Simulation summary

Q: What does PBEsol ΔSCF on r2SCAN+rVV10 geometries give for an S atom (bonded to H and C, and to Si of the surface) of intact adsorbed EtSH on bare (10-10) β-Si3N4 (coverage 0.76 × 10¹⁴ cm⁻²) (remark: not checked against measurements)?
A: The S 2p3/2 core-level shift relative to S bonded to H and C in gas-phase ethanethiol is 1.93 eV.

Q: What does rev-vdW-DF2 give for the reaction Rh(CH2CHCH2)3* + O* → Rh(CH2CHCH2)2* + CH2CH(CH2)O* on Rh(100) (remark: the barrier may be far too high, as the path may not begin at the reactant's lowest pose; the path may not begin at the reactant's pose; DFT didn't follow the whole path)?
A: The Rh-C bond length in the transition state (breaking bond) is 2.10 angstrom, the forming C-O bond distance at the TS is 3.39 angstrom, the abs(ν_imag) at the TS, rigid slab is 55 cm^-1, the net Bader charge on the adsorbate in the activated complex is -1.13 e and the zero-point energy contribution to the forward activation barrier is -0.03 eV.

Q: What does HSE06-D3(BJ)//r2SCAN+rVV10 give for the etch step (*O)SiF3 + CF2(g) → SiF3-CF2-*O (CF2 inserting into the Si-O back bond; once the site has reacted with 2 HF) on amorphous SiO2 with an areal fluorine density of 4.1 atoms/nm² (reacting Si (initial bonds F 1.56, F 1.57, F 1.57, O 1.60 Å, 1.60 Å bond broken), 1.45 nm² cell area) (remark: not checked against measurements; an adsorbed atom ends beneath the surface; one patch of a glass that a learned potential made; one site of one small amorphous model; the surface is metastable, as it has a lower form)?
A: The E(product) − E(separated reactants) at the best site found is -1.03 eV.

Q: What does DFT-HSE06 give for a beryllium–phosphorus defect pair (Be_i–P_N) in alpha-gallium mononitride (charge +1, spin 1/2, about Cs symmetry, nucleus: Ga with 4 N at 1.93 to 1.94 Å, 4.57 Å from the atom with the most spin) (remark: this charge is never the stable one)?
A: The ⁶⁹Ga quadrupolar coupling constant CQ is -4.26 MHz, the asymmetry of the EFG tensor is 0.69, the integrated spin magnetization in the atom's Voronoi volume is 0.008 electrons, the atomic s spin population ρs (PAW sphere) is 0.003 electrons, the p-orbital spin population in the atom's PAW sphere is 0.003 electrons and the integrated d spin density inside the atomic PAW sphere is 0.001 electrons.

Task: estimate the optB88-vdW//rev-vdW-DF2 result for Ru(cymene)(chd)* → Ru(cyclo[C(CH(CH2)(CH3))CHCHC(CH3)CHCH])(chd)* + H* on Ru(10-15) with 5.9 CO/nm² preadsorbed (1.69 nm² cell, chd: 1,3-cyclohexadiene, cymene: p-cymene) (remark: the same calculation in rev-vdW-DF2 missed its lab check on clean surfaces' barriers; any barrier to entering the layer is left out).
Answer: transition-state energy referenced to the vapour-phase reactant -3.26 eV

Task: estimate the r2SCAN+rVV10 result for ZnEt2 adsorbed on bare amorphous HfO2 (intact molecule, surface coverage 0.84 nm^-2) (remark: one small patch, and a learned potential made the glass; at best metastable, as a reacted form is lower in r2SCAN+rVV10).
Answer: adsorbate net charge from Bader analysis 0.08 e and VL shift upon adsorption -0.08 eV

Q: What does RPBE give for an O vacancy near the interface of amorphous Al2O3 on ZnO(11-20) (5.3 Å into the amorphous Al2O3 from interface 1, total charge 0, reaction: the O vacancy + H2 → 2 H on its cations) (remark: one path at one site in one model; not checked against measurements)?
A: The activation barrier in the forward direction is 0.73 eV, the ETS − EFS is 1.71 eV and the energy difference between final and initial states, E_f − Ei is -0.98 eV.

Task: estimate the DFT-r2SCAN result for wurtzite AlN doped with O (6.25% of anion sites), charge-compensated by cation vacancies (2.08% of cation sites) ((0001) film at -3% biaxial strain, Al47N45O3 cell, lowest unconstrained path found for polarization reversal in 48 formula units) (remark: not checked against measurements).
Answer: ferroelectric switching energy barrier 92.9 meV per formula unit

Q: What does DFT-r2SCAN give for a Ga atom (bonded to 4 O and 1 H; to 5 O without the defect; 2.02 Å from the defect) at an O vacancy holding one H (charge +1; as H on metal; the missing O was bonded to 1 Ga and 3 Zn; nearest metals Zn at 1.9 Å, Zn at 1.9 Å, Ga at 2.0 Å, Zn at 2.4 Å and Zn at 3.7 Å) in amorphous Ga-Zn oxide (Ga:Zn = 1:1) (remark: not checked against measurements; a learned potential made the glass; without the cell's charged background, about 0.2 eV higher per unit of positive charge; with the core hole its sign may differ)?
A: The Ga 1s binding energy shift in the initial-state approximation, relative to the Ga mean in the pristine film is 0.38 eV and the initial-state chemical shift of the Ga 1s XPS binding energy from the same atom's defect-free value is 0.67 eV.

Q: What does rev-vdW-DF2 with HSE06 band edges give for a vanadium substitutional on boron in Al7BN8 (space group No. 8) (chemically ordered alloy, elemental reservoirs (Δμi = 0 for all species)) (remark: not checked against measurements)?
A: The formation energy with the Fermi level at midgap is -0.06 eV and the most stable charge state with the Fermi level at midgap is 0.00 e.

Q: What does optB88-vdW//rev-vdW-DF2 give for BH3* → BH2* + H* on Mo(321) already carrying 3.6 × 10¹⁴ N(CH3)2/cm² (1.11 nm² of surface per periodic cell) (remark: the same calculation in rev-vdW-DF2 missed its lab check on clean surfaces' barriers)?
A: The forward activation barrier from the adsorbed reactant is 0.02 eV and the ΔΔE_TS (covered − clean, each vs. gas phase) is 0.20 eV.

Task: estimate the RPBE//rev-vdW-DF2 result for dissociation of adsorbed SiH3N(CH3)2 into SiH2N(CH3)2* and H* on Si-terminated TaSi2(10-12) bearing 7.9 CH3O per nm² (1.53 nm² of surface per periodic cell) (remark: the layer has a lower arrangement that the search missed; the surface itself rearranges; counts from the reactant's rearranged layer; the top may be too high, as its layer is in a higher form than the reactant's; the search may have missed a lower arrangement of the layer; may include a further rebuilding of the surface; it binds differently on the clean surface).
Answer: ΔΔE_TS (covered − clean, each vs. gas phase) 3.33 eV

Task: estimate the DD-PBE0 result for an O vacancy holding two H in amorphous InGaZnO4 of low density (4.75 g/cm³) (Fermi level at the conduction band minimum, against ½O2 and ½H2) (remark: a learned potential made the glass; not checked against measurements).
Answer: formation energy standard deviation among defect sites, charge 0 0.47 eV

Task: estimate the PBEsol ΔSCF on HSE06 geometries result for an O atom (bonded to 1 Al at 1.77 Å, 1 Zn at 1.94 Å and 1 In at 2.14 Å; 2.5 Å from the defect's centre; 1.8 Å into the amorphous InGa3Zn2O8 from the interface) at N on O's site with added H (charge 0; 1.0 Å into the amorphous InGa3Zn2O8 from the interface) in a stack of a-Al2O3/a-InGa3Zn2O8 stack (remark: atoms' shifts narrowly missed their lab check; one small model of the interface).
Answer: O 1s core-level shift with respect to the mean binding energy in the interior of a-InGa3Zn2O8 without the defect -0.63 eV, initial-state part of ΔEB(O 1s) w.r.t. the mean EB of interior sites in amorphous InGa3Zn2O8 with the defect absent -0.84 eV and core-hole screening part of the oxygen 1s XPS peak shift from the mean position inside the defect-free amorphous InGa3Zn2O8 layer 0.21 eV

Q: What does r2SCAN on HSE06 geometries give for N on O's site next to Y on Zr's site in monoclinic ZrO2 (space group P21/c) (charge +3, spin 1/2, on the O site with 3 Zr at a mean 2.09 Å, about C1 symmetry, nucleus: Zr with 6 O at 2.07 to 2.20 Å and 1 N at 2.42 Å, 2.42 Å from the atom with the most spin) (remark: the isotropic part lacks core polarization; in a test radical the isotropic part was over 25% off the all-electron value)?
A: The axial hyperfine parameter b of ⁹¹Zr (defined by A∥ = a + 2b) is 0.77 MHz.

Task: estimate the r2SCAN on HSE06 geometries result for a zinc–carbon defect pair (Zn_Al–C_Al) in α-aluminum(III) oxide (charge +2, spin 1, about C1 symmetry, nucleus: O with 4 Al at 1.86 to 2.03 Å, 2.54 Å from the atom with the most spin).
Answer: CQ(¹⁷O) 1.05 MHz and integrated spin magnetization in the atom's Voronoi volume 0.085 electrons

Q: What does r2SCAN+rVV10 give for a free-standing (0001) film of 7 cation layers cut from wurtzite (P63mc) GaN (2×2 cell, with 3 × (OH⁻ added on the positive face and H⁺ added on the negative face), doped with 1 Sc for Ga per 35 Å² cell, dopants in the middle layers) (remark: not checked against measurements)?
A: The mean Δ bond vector, doped vs undoped, cation layer 7 from the positive end of the polarization is 0.00 angstrom.

Q: What does optB88-vdW//rev-vdW-DF2 give for the AlH(CH3)2* → AlH(CH3)* + CH3* step on Al-terminated RuAl(100) already holding 6.5 CH3* per nm² (1.07 nm² of surface per periodic cell) (remark: the same calculation in rev-vdW-DF2 missed its lab check on clean surfaces' barriers; the layer rearranges into a higher form than its reference, and a lower one may exist)?
A: The forward activation barrier from the adsorbed reactant is 1.04 eV, the transition-state energy relative to the separately adsorbed products is 0.55 eV, the transition-state energy referenced to the vapour-phase reactant is -0.14 eV and the ΔΔE_TS (covered − clean, each vs. gas phase) is 1.18 eV.

Task: estimate the transition-state theory on RPBE result for a single W adatom on one layer of pseudomorphic Zn on Cu(111) (remark: not checked against measurements; the adatom is metastable, as it's lower once it enters or rearranges the surface; functionals disagree on its spin; the added element's arrangement is assumed; the prefactor is assumed, and may be tenfold off).
Answer: site-to-site jump frequency per path along the easiest direction at 25 °C 87 s⁻¹, site-to-site jump frequency per path along the easiest direction at 100 °C 17000 s⁻¹, site-to-site jump frequency per path along the easiest direction at 250 °C 7.1e+06 s⁻¹ and site-to-site jump frequency per path along the easiest direction at 400 °C 2.2e+08 s⁻¹

Q: What does PW6B95-D3(BJ) on a saddle from the learned potential OrbMol-v2 give for the gas-phase silylation NbCp(CO)4 + SiH4 → Nb(SiH3)(CO)4 + CpH (remark: not checked against measurements; DFT didn't confirm this saddle)?
A: The singlet transition-state energy without ZPE relative to the free reactants is 292.4 kJ mol⁻¹.

Q: What does rev-vdW-DF2 give for the reaction SiH4* → SiH3* + H* on Ir(211) precovered with 14.6 F per nm² (1.09 nm² cell) (remark: the layer has a lower arrangement that the search missed; counts from the reactant's rearranged layer; the top may be too high, as its layer is in a higher form than the reactant's; the barrier may be too low, as DFT didn't follow the whole path)?
A: The Si-H bond length in the transition state (breaking bond) is 1.97 angstrom, the abs(ν_imag) at the TS, rigid slab is 218 cm^-1, the net Bader charge on the adsorbate in the activated complex is 0.58 e and the zero-point energy contribution to the forward activation barrier is -0.04 eV.

Task: estimate the PBEsol on r2SCAN+rVV10 geometries result for a Pca2_1 Hf0.5Zr0.5O2 (111) slab in vacuum (6 cation layers) (c-axis polar, Hf and Zr planes alternating, (1×2) cell, 2 OH⁻ adsorbed at the positive polar face and 2 H⁺ at the negative polar face, 2 Y substituted for Hf and 1 O vacancy in each 91 Å² cell, dopants in the first cation layer of the positive polar face) (remark: the same calculation in r2SCAN+rVV10 missed its lab check; includes a lasting rearrangement of the host).
Answer: segregation energy relative to the middle of the film (negative = favorable) -1.611 eV per Y

Q: What does PBEsol ΔSCF on r2SCAN+rVV10 geometries give for an O atom (bonded to Mo, and to Si of the surface) of intact adsorbed MoOCl4 on Si(100)-(2×1), with one H on each dimer atom (coverage 0.85 per nm²) (remark: its lab check passed, but had no case like this; partly dissociated, with a bond stretched by over 18%; at best metastable, as a reacted form is lower; a bond of the surface opens)?
A: The O 1s core ionization energy (relative to the vacuum level of the surface with no adsorbate, calibrated using one experimental peak) is 535.77 eV.

Q: What does optB86b-vdW on r2SCAN geometries give for a tantalum substitutional on aluminum (Ta_Al) in platinum dialuminide (space group No. 225) (remark: not checked against measurements)?
A: The solution energy of Ta relative to bulk Ta and bulk Al is 1.52 eV.

Q: What does DFT-HSE06 give for interstitial Zn near the interface of amorphous HfO2 on amorphous In3GaZn2O8 (0.2 Å into the amorphous HfO2 from interface 2, bonded to 4 O at charge +2, Fermi level at the VBM of amorphous In3GaZn2O8, against hcp Zn) (remark: one site in one model; a hybrid's energy for a metal is a doubtful reference; not checked against measurements)?
A: The defect formation energy in charge state +2 is -4.39 eV.

Q: What does HISS give for a cobalt substitutional on hafnium (Co_Hf) in hafnon (hafnium(IV) silicate) (overall spin moment 5 μB when the defect charge is 0, 4 μB when it is -1)?
A: The configuration-coordinate difference ΔQ between the q = 0 and q = -1 equilibrium geometries is 2.92 amu^½ Å and the largest shift in atomic position between the relaxed 0 and -1 charge states is 0.16 angstrom.

Q: What does r2SCAN+rVV10 give for the reaction O(surface) + H2S(g) → S(surface) + H2O(g) on initially bare rutile GeO2(110), after replacing 2.8 O per nm² by S (simulation cell with a 1.07 nm² cross-section parallel to the surface) (remark: not checked against measurements; sensitive to the slab's thickness)?
A: The coverage-averaged reaction energy, 0 → this coverage is 0.13 eV and the interval-averaged reaction energy (coverage from 1.9/nm² to the current coverage) is 0.30 eV.

Task: estimate the optB88-vdW//rev-vdW-DF2 result for the reaction HfH(cyclo[CCHCHCHCH])(Cp)* → HfH(Cp)* + cyclo[CCHCHCHCH]* on Hf/N-terminated HfN(100) (remark: this method puts whole depositions too far uphill).
Answer: ΔrE for separately adsorbed species 0.98 eV

Task: estimate the HSE06 on r2SCAN+rVV10 geometries result for a single CuInP2S6-type layer of AgScP2Se6 (upward-pointing dipole, relaxed from a polar starting structure) (remark: not checked against measurements; it has no polar well).
Answer: valence band maximum relative to the vacuum above (at M) -6.311 eV and CBM energy at the K point referenced to the top-surface vacuum level -3.743 eV

Q: What does B3LYP-D4/C-PCM with no outer waters give for [Ca(C2HO4)(H2O)6]⁺ dissolved in water (dodecahedral, singlet, ligand bound by 2 carboxyl O, protonated at carboxyl O; ligand, in any protonation state: oxalate)?
A: The min. Ca–O bond length (ligand carboxyl O) is 2.405 angstrom, the largest distance from Ca to a coordinated carboxyl O atom is 2.573 angstrom, the shortest bond distance between calcium and an aqua ligand is 2.444 angstrom and the longest Ca–water bond distance is 2.493 angstrom.

Q: What does DFT-PBEsol give for perovskite SrZrO3 with 1 In for Zr and 1 F for O in 8 formula units (lowest arrangement found, stress-free, space group P1, pseudocubic axes a ≤ b ≤ c) (remark: the same calculation in PBEsol on the r2SCAN+rVV10 structure missed its lab check)?
A: The optical dielectric constant ε_opt (E ∥ a) is 4.55, the ε∞ (E ∥ b) is 4.55 and the high-frequency relative permittivity parallel to the c axis is 4.44.

Task: estimate the DFT-HSE06 result for a substitutional palladium dopant (Pd_C) in diamond (carbon) (overall spin moment 3 μB when the defect charge is -1, 2 μB when it is -2) (remark: such values missed their lab check).
Answer: PL FWHM (0 K, hole capture, initial charge -2) 0.20 eV